## CuAg2Au5 (I4/mmm, tetragonal), (100)-oriented surface, 4.0 Å thick film
DFT-PBEsol results
surface energy γ: 1.27 J/m2

## NiPd2Ge4 (R-3m, rhombohedral), (10-11)-oriented surface, 9.9 Å thick film
DFT-r2SCAN results
surface energy γ: 0.85 J/m2